First-principles data

| compound | space group | case | method | remark | result |
|---|---|---|---|---|---|
| α-PbO2-type tin dioxide | - | gold substituting for tin (Au(Sn)), 25% Au doping | HSE06 hybrid DFT | - | lattice constant a 4.679 Å; lattice constant b 5.666 Å; lattice constant c 5.344 Å; mean distance from the doped site to its 6 nearest neighbours 2.076 Å; change in volume per atom -0.015 % |
| Ni1 V1 | No. 129 | gold substituting for nickel (Au(Ni)), substitution level 1/16 | SevenNet-l3i5 (machine-learned potential) | - | substitution energy 0.8 eV |
| diplatinum silicide | No. 139 | lead substituting for platinum (Pb(Pt)), substitution level 1/16 | mBEEF | doubtful: it includes the strain energy of another functional's geometry | substitution energy 4.5 eV |
| Ag2 Hg1 La4 Sn1 | No. 47 | - | DFT (PBEsol) | - | density of states within about 0.4 eV of the Fermi level 0.962 states/eV per atom |
| Sr3Ca2Sb3 | P63/mcm | Sc substituting for Ca, 1 in 8 | PET-OMat-S (machine-learned potential) | - | substitution energy 1.1 eV |
| Mg1 Rh1 Y1 | No. 62 | aluminum substituting for magnesium (Al(Mg)), substitution level 1/8 | r2SCAN+SOC | doubtful: it includes the strain energy of another functional's geometry | substitution energy -0.8 eV |
| Nb1 Rh2 Zn1 | No. 139 | neutral niobium antisite on the zinc site (Nb(Zn)), supercell of 32 atoms | HSE06 hybrid DFT | - | density of states within about 0.4 eV of the Fermi level 0.308 states/eV per atom |
| (100)-oriented As1 Ga1 In2 P2 surface | No. 119 | t_film = 8.2 Å | r2SCAN meta-GGA | - | surface energy 0.7 J/m² |
| Ir2 Si1 | No. 62 | arsenic substituting for silicon (As(Si)), substitution level 1/8 | AM05 | - | density of states within about 0.4 eV of the Fermi level 0.519 states/eV per atom |
| Au1 Pt3 Sb8 | No. 148 | - | DFT (PBEsol) | - | calculated band gap 0.0 eV |
| Hf1 N1 Sc1 Zr2 | No. 10 | tungsten substituting for zirconium (W(Zr)), substitution level 1/12 | DFT (PBEsol) | - | substitution energy 1.5 eV |
| TiSTe | R-3m | - | PET-OMAD-S (machine-learned potential) | doubtful: it includes the strain energy of another functional's geometry | formation energy -1.1 eV per atom |